Simulation summary

Formula & Space group & Case & Functional & Result \\
\hline
orthorhombic GeSe & - & 2D sheet, 1 layer & rev-vdW-DF2 & nearest-neighbor distance averaged over all atoms 2.542 Å; distance between the outermost atomic planes 2.588 Å; lattice parameter along the a axis 3.958 Å; lattice parameter b 4.243 Å \\
(010)-oriented Zr$_2$CN surface & #12 & 4.9 Å film & DFT (PBE) & nearest-neighbor distance averaged over all atoms 2.250 Å; separation of the film's two opposite outermost atomic planes 3.267 Å; minimum atomic pair distance r$_{min}$ 2.219 Å \\
(100)-oriented tetragonal Sr$_2$MgWO$_6$ surface & - & 11.3 Å film & DFT (PBE) & nearest-neighbor distance averaged over all atoms 2.018 Å; separation of the film's two opposite outermost atomic planes 11.14 Å; minimum atomic pair distance r$_{min}$ 1.803 Å \\
(10-11)-oriented rhombohedral Bi surface & - & 18.9 Å film & DFT (PBE) & nearest-neighbor distance averaged over all atoms 3.101 Å; separation of the film's two opposite outermost atomic planes 17.29 Å; minimum atomic pair distance r$_{min}$ 3.097 Å \\
WReS3Te & P21/m & sheet, 1 layer & r²SCAN+rVV10 & nearest-neighbor distance averaged over all atoms 2.435 Å; distance between the outermost atomic planes 3.514 Å; lattice parameter along the a axis 3.188 Å; lattice parameter b 5.691 Å \\
(010)-oriented GaAlAsP surface & #8 & 5.9 Å film & DFT (r2SCAN) & nearest-neighbor distance averaged over all atoms 2.363 Å; separation of the film's two opposite outermost atomic planes 4.481 Å; minimum atomic pair distance r$_{min}$ 2.314 Å \\
(100)-oriented Ga$_2$BAsSb$_2$ surface & #44 & 4.0 Å film & DFT (PBEsol) & nearest-neighbor distance averaged over all atoms 2.225 Å; separation of the film's two opposite outermost atomic planes 2.735 Å; minimum atomic pair distance r$_{min}$ 1.980 Å \\
IrTe2 & P-3m1 & (11-20) surface, 9.8 Å film & DFT (PBE) & nearest-neighbor distance averaged over all atoms 2.604 Å; separation of the film's two opposite outermost atomic planes 8.274 Å; minimum atomic pair distance r$_{min}$ 2.569 Å \\
(11-20)-oriented CaAl$_2$PbSi surface & #156 & 4.3 Å film & DFT (PBE) & nearest-neighbor distance averaged over all atoms 2.661 Å; separation of the film's two opposite outermost atomic planes 3.505 Å; minimum atomic pair distance r$_{min}$ 2.484 Å \\
(001)-oriented C54-TiSi$_2$ surface & - & 10.6 Å film & DFT (PBEsol) & nearest-neighbor distance averaged over all atoms 2.514 Å; separation of the film's two opposite outermost atomic planes 8.530 Å; minimum atomic pair distance r$_{min}$ 2.492 Å \\
(11-20)-oriented CoCuAl$_3$ surface & #156 & 8.1 Å film & DFT (PBEsol) & nearest-neighbor distance averaged over all atoms 2.395 Å; separation of the film's two opposite outermost atomic planes 6.225 Å; minimum atomic pair distance r$_{min}$ 2.315 Å \\
(110)-oriented cubic BaCl$_2$ surface & - & 7.7 Å film & DFT (PBE) & nearest-neighbor distance averaged over all atoms 3.125 Å; separation of the film's two opposite outermost atomic planes 5.247 Å; minimum atomic pair distance r$_{min}$ 3.066 Å \\